First-principles data

Within PBE, K3Cl2Br (P-6m2) is found to have a density of 2.164 g/cm³, a mean distance to the nearest neighbour of 3.234 Å, a lattice constant a of 4.460 Å, a lattice constant c of 11.95 Å and a mean distance from the K site to its 6 nearest neighbours of 3.255 Å.
Within rev-vdW-DF2, rhombohedral MgGeTi2O6 (R3) is found to have a density of 4.334 g/cm³, a mean distance to the nearest neighbour of 1.939 Å, a lattice constant a of 5.175 Å, a lattice constant c of 14.31 Å and a mean distance from the Ti site to its 6 nearest neighbours of 1.997 Å.
Within PBE, monoclinic Li5HfP3 (C2/c) is found to have a density of 3.202 g/cm³, a mean distance to the nearest neighbour of 2.527 Å, a lattice constant a of 13.26 Å, a lattice constant b of 6.003 Å, a lattice constant c of 8.416 Å and a β of the conventional cell of 108.6 °.
Within rev-vdW-DF2, orthorhombic CdSn5S6 (Cmm2) is found to have a density of 4.986 g/cm³, a mean distance to the nearest neighbour of 2.663 Å, a lattice constant a of 7.083 Å, a lattice constant b of 21.26 Å, a lattice constant c of 3.973 Å and a mean distance from the S site to its 4 nearest neighbours of 2.763 Å.
When CsCl (cubic, Pm-3m) is measured, the density is 3.97 g/cm³. hexagonal CsCl (P6_3/mmc) was studied in PBEsol, where its density equals 2.777 g/cm³, its mean distance to the nearest neighbour equals 3.366 Å, its lattice constant a equals 5.830 Å, its lattice constant c equals 6.839 Å and its shortest distance from Cs to another atom equals 3.366 Å.
monoclinic ReMoO6 (P2/m) was studied in PBE, where its density equals 5.236 g/cm³, its mean distance to the nearest neighbour equals 1.885 Å, its lattice constant a equals 7.383 Å, its lattice constant b equals 7.587 Å, its lattice constant c equals 7.404 Å and its β of the conventional cell equals 119.8 °.
Within PBE, monoclinic CuCrWS4 (P2/m) is found to have a density of 5.252 g/cm³, a mean distance to the nearest neighbour of 2.289 Å, a lattice constant a of 5.710 Å, a lattice constant b of 3.330 Å, a lattice constant c of 7.215 Å and a β of the conventional cell of 99.80 °.
monoclinic SnZn3Se3Te (Pm) was studied in rVV10, where its density equals 5.107 g/cm³, its mean distance to the nearest neighbour equals 2.556 Å, its lattice constant a equals 6.256 Å, its lattice constant b equals 4.228 Å, its lattice constant c equals 8.429 Å and its β of the conventional cell equals 97.81 °.